First-principles data

* Cl-passivated Si(110), reaction GeH4(g) + Cl* → GeH3* + HCl(g) (exchange with a surface group; the two bonds swap partners) at a surface Si atom, 1.25 nm² supercell: transition-state theory on ωB97M-V//r²SCAN+rVV10 with a CCSD(T) cluster correction (remark: not checked against measurements; includes the strain of a crowded layer) log₁₀ of the rate of crossing the barrier from the gas, per free site, in s⁻¹, at p = 1 Torr and T = 400 °C -23.9, log₁₀ of the rate of crossing the barrier from the gas, per free site, in s⁻¹, at p = 1 Torr and T = 600 °C -17.8, log₁₀ of the rate of crossing the barrier from the gas, per free site, in s⁻¹, at p = 1 Torr and T = 800 °C -13.9, log₁₀ of the rate of crossing the barrier from the gas, per free site, in s⁻¹, at p = 1 Torr and T = 1000 °C -11.2